Q: What does r²SCAN+U give for Ba2CoO6Ru (space group I4/mmm, no. 139)?
A: The magnetization M is 0.0 μB per atom.

Q: What does r2SCAN meta-GGA give for Al5Cu5Eu2 (space group Pmmm, no. 47)?
A: The magnetization M is 0.0 μB per atom.

Q: What does r2SCAN meta-GGA give for MnFeIrGa (space group F-43m)?
A: The magnetization M is 1.7 μB per atom.

Task: estimate the r2SCAN meta-GGA result for FePt2 (space group Cmcm, no. 63).
Answer: magnetization M 1.3 μB per atom

Q: What does r2SCAN meta-GGA give for BaPtRuO6 (space group P312)?
A: The magnetization M is 0.2 μB per atom.

Task: estimate the r²SCAN+U result for F2FeO2Sb (space group C2/c, no. 15).
Answer: magnetization M 0.0 μB per atom

Q: What does r²SCAN+U+rVV10 give for Na2MnCl5 (space group Cmcm)?
A: The magnetization M is 0.0 μB per atom.

Task: estimate the r2SCAN meta-GGA result for Mo2Ni8Pd (space group C2/m).
Answer: magnetization M 0.3 μB per atom

Q: What does r2SCAN meta-GGA give for Ir2SnU2 (space group P4/mbm, no. 127)?
A: The magnetization M is 0.0 μB per atom.

Q: What does r2SCAN meta-GGA give for AmIrH6 (space group R-3m)?
A: The magnetization M is 0.8 μB per atom.

Task: estimate the r2SCAN meta-GGA result for Co2Si7U3 (space group Cmmm, no. 65).
Answer: magnetization M 0.0 μB per atom

Task: estimate the r²SCAN+U result for CuNiO6Te (space group P4_2nm, no. 102).
Answer: magnetization M 0.0 μB per atom

Q: What does r2SCAN meta-GGA give for Co2IrNb2 (space group P4/mbm, no. 127)?
A: The magnetization M is 0.0 μB per atom.

Task: estimate the r2SCAN meta-GGA result for Pt3Sc7 (space group P6_3mc, no. 186).
Answer: magnetization M 0.3 μB per atom

Q: What does r²SCAN+rVV10 give for Cs5Se5U (space group C2/m, no. 12)?
A: The magnetization M is 0.0 μB per atom.

Q: What does r²SCAN+U give for F8Li3V2 (space group P2_1/c, no. 14)?
A: The magnetization M is 0.4 μB per atom.

Q: What does r2SCAN meta-GGA give for V2NiAl (space group P4/mmm)?
A: The magnetization M is 0.0 μB per atom.

Q: What does r²SCAN+rVV10 give for K3U2ZrS6 (space group C2/m)?
A: The magnetization M is 0.0 μB per atom.

Task: estimate the r2SCAN meta-GGA result for AmKNaNbO5 (space group P4/nmm, no. 129).
Answer: magnetization M 0.0 μB per atom

Q: What does r²SCAN+U give for Cl8PuTlZn2 (space group R-3, no. 148)?
A: The magnetization M is 0.4 μB per atom.

Task: estimate the r²SCAN+rVV10 result for Am2Cl8Fr3 (space group P-1, no. 2).
Answer: magnetization M 1.0 μB per atom

Task: estimate the r2SCAN meta-GGA result for Cs2IrO6Sr (space group Fm-3m, no. 225).
Answer: magnetization M 0.1 μB per atom

Task: estimate the r2SCAN meta-GGA result for AsMn2Pd8 (space group P4/mmm, no. 123).
Answer: magnetization M 0.0 μB per atom

Q: What does r2SCAN meta-GGA give for CoGa4Rh2Sc (space group R-3m, no. 166)?
A: The magnetization M is 0.0 μB per atom.